First-principles data

Calculations on Cs2NaRhF6 [Fm-3m] with r²SCAN+rVV10 yield a volume of 16.2 Å³ per atom.

With r2SCAN, we obtain for ScNiC2 [Amm2] a volume of 10.6 Å³ per atom.

Calculations on ordered Sr0.5Ca0.5Ga3 [Pmm2] with r²SCAN+rVV10 yield a volume of 21.4 Å³ per atom.

With r2SCAN, we obtain for Sc3Al2C2O2N [R-3m] a volume of 11.6 Å³ per atom.